Simulation summary

With HISS, we obtain for a near-interfacial As-centered dangling bond in Al2O3-on-In0.5Ga0.5As(110) (back-bond atoms: 2 Ga, 1 In) (0.6 Å from interface 1 into the In0.5Ga0.5As, whose upper (110) face abuts Al2O3) (remark: one site in one model; shallow levels aren't counted; the defect moves or rebonds away from this site; a charge may be bound only by the small cell) a stable charge state at the VBM of In0.5Ga0.5As of 0.00 e and a most stable defect charge when the Fermi energy is at the bottom of the In0.5Ga0.5As conduction band of -1 e.
Calculations on Au (single atom) / free-standing pristine 1L 1H-TaS2 (initial adsorption site, periodic layer of 48 atoms per supercell) with rev-vdW-DF2 yield a work function on the side with the atom of 5.70 eV.
With r2SCAN+rVV10, we obtain for tetragonal (P42/nmc) Hf0.5Zr0.5O2 with Si on 6.25% of the cation sites (clamped to the polar phase's (111) plane at -2% biaxial strain, in its own lowest orientation, one quasi-random Hf15Zr15Si2O64 cell) (remark: this method missed its lab check; the tetragonal cell is distorted, and is tetragonal only on average) a mean strain-clamped static permittivity, electronic plus ionic of 28.9, an out-of-plane static dielectric constant (constant strain, fourfold axis ~55° from the surface normal) of 27.7, a lowest principal static κ at fixed strain of 19.1, an intermediate principal static dielectric constant at constant strain of 27.7 and a largest eigenvalue of the static dielectric tensor at fixed strain of 39.9.
With r2SCAN + dilute-defect thermodynamics, we obtain for Ni2Al3 [P-3m1] (0.2 at.% excess Ni) (remark: this method missed its lab check on diffusion in compounds) an apparent activation energy for diffusion parallel to c by the Al vacancy mechanism at 300 °C, formation and migration energies combined of 3.68 eV and an apparent activation energy for diffusion parallel to c by the Ni vacancy mechanism at 300 °C, formation and migration energies combined of 4.10 eV.
With B2GP-PLYP-D3(BJ)//ωB97X-D3(BJ), we obtain for the gas-phase dissociative electron attachment e⁻ + YCl3(SMe2) → YCl2(SMe2) + Cl⁻ (remark: not checked against measurements) an Eth (thermochemical, 0 K) of 2.25 eV.
With PBEsol ΔSCF on HSE06 geometries, we obtain for an O atom (bonded to 3 Al at 1.73 to 1.89 Å; 2.2 Å from the defect's centre; 3.0 Å into the amorphous Al2O3 from the interface at the Ga face (0001) of GaN) at an O vacancy (charge 0; 3.6 Å into the amorphous Al2O3 from the interface at the Ga face (0001) of GaN) in a stack of Al2O3/GaN(0001) (remark: atoms' shifts narrowly missed their lab check; one small model of the interface; the glass has partly ordered) a ΔEB(O 1s) relative to the same atom in the defect-free system of 0.14 eV, an initial-state contribution to the O 1s core-level shift relative to the same atom without the defect of 0.33 eV and a final-state contribution to the O 1s core-level shift relative to the same atom without the defect of -0.19 eV.
Calculations on an adlayer of AlCl on Ni(111) (0.85 nm² cell) with r2SCAN+rVV10//rev-vdW-DF2 (remark: not checked against measurements; lies above a mixture of thinner and denser layers in rev-vdW-DF2) yield a coverage-averaged adsorption energy at 2.4/nm², per adsorbate, negative when stable of -3.35 eV.
With r2SCAN+rVV10, we obtain for the polar Pca2₁ phase of Hf0.5Zr0.5O2 with 3.12 cat.% Ba and compensating vacancies on 1.56% of O sites ((111) film, +2% biaxial strain, one Zr16Hf15BaO63 SQS) (remark: not checked against measurements) a mean strain-clamped static permittivity, electronic plus ionic of 25.7, a static dielectric constant normal to the film at fixed strain of 23.9, a tr(ε∞)/3 of 4.86, a static relative permittivity εr along the long axis a at constant strain of 21.8, a static dielectric tensor component ε22 at constant strain of 27.1 and an ε33^S (static, polar axis c) of 28.0.
With rev-vdW-DF2, we obtain for the dissociation of adsorbed SiCl2F2 into adsorbed SiClF2 and Cl on the Co/Si-terminated CoSi(100) surface (remark: DFT didn't follow the whole path) a stretched Si-Cl bond length in the TS geometry (bond breaking) of 2.13 angstrom, an absolute value of the transition-state imaginary frequency, frozen slab of 109 1/cm, a net QTAIM charge on the adsorbate in the transition state of -0.19 e and a zero-point energy contribution to the forward activation barrier of -0.02 eV.
With r²SCAN, we obtain for diffusion of the interstitial C in bulk CsCl-type NiAl (remark: not checked against measurements) an activation barrier for migration of 0.43 eV.
Calculations on H2O2 on the (111) surface of copper with RPBE//rev-vdW-DF2 (remark: the same calculation in rev-vdW-DF2 missed its lab check) yield an energy of adsorption (negative = exothermic) of 0.07 eV and a formation energy ΔEf with respect to gaseous H2O and H2 of 3.56 eV.
With r2SCAN+rVV10, we obtain for rutile TiO2 with 2 Ga for Ti and 1 O vacancy in 8 formula units (lowest arrangement found, (110) film clamped to the lattice of IrO2, space group P1, the ideal rutile cell's axes a ≤ b) (remark: this method missed its lab check; for one orientation of the dopants; the cell is polar, so this may be a frozen ferroelectric's response; r2SCAN+rVV10 missed a lab check of how strain shifts anatase's soft mode; undoped rutile TiO2 comes out much too soft) a soft TO mode frequency for E ∥ a of 86 1/cm, a b-axis soft-mode frequency of 86 1/cm, a c-axis soft-mode frequency of 73 1/cm, a soft-mode fraction of the ionic dielectric tensor component ε_ion,aa of 0.14, a relative contribution of the soft mode to the lattice dielectric constant along b of 0.28 and a fraction of the c-axis ionic permittivity due to the soft mode of 0.34.